cubic MnNpF6 in Fm-3m, cubic
functional: r2SCAN+U
site moments (Mn): 4.24 μB
site moments (Np): 2.65 μB

orthorhombic Y6CoIn2 in Imm2, orthorhombic
functional: r2SCAN
site moments (In): -0.07 μB

hexagonal Cr3GaC2 in P6_3/mmc, hexagonal
functional: r2SCAN
site moments (Ga): -0.08 μB
site moments (C): -0.07 μB

tetragonal MnCoAl5 in P4/mmm, tetragonal
functional: r2SCAN
site moments (Mn): 3.48 μB
site moments (Co): 0.20 μB